Task: estimate the rSCAN result for a sheet of SnSSe (remark: doubtful).
Answer: ionization energy 6.76 eV

Task: estimate the r²SCAN+rVV10 result for a sheet of W2SSe3 (remark: doubtful).
Answer: ionization energy 5.33 eV

Q: What does PBE0@PBE give for a two-dimensional (2D) nanosheet of Bi4Te3Se3?
A: The ionization energy is 6.30 eV.

Q: What does PBE+D3(BJ) give for a sheet of SnO?
A: The ionization energy is 5.38 eV.